compound & system & method & remark & onset of the O K-edge absorption (where the cross-section reaches 0.25 Mb) [eV] & centroid of the O K-edge absorption (over 528 to 548 eV) [eV] & peak energy of the O K-edge absorption (1st of 2 peaks) [eV] & peak energy of the O K-edge absorption (2nd of 2 peaks) [eV] \\
\hline
amorphous In-Zn oxide (In:Zn = 2:1) & O atom (neighbours In at 2.08 Å (which has 5 O), In at 2.15 Å (6 O), In at 2.19 Å (6 O), In at 2.23 Å (6 O)), defect-free, quenched sample 4, 1 eV broadening, energy scale calibrated to ZnO's measured peak & r²SCAN with half a core hole & such values missed their lab check; a learned potential made the glass & 531.80 & 538.61 & 534.0 & 539.3 \\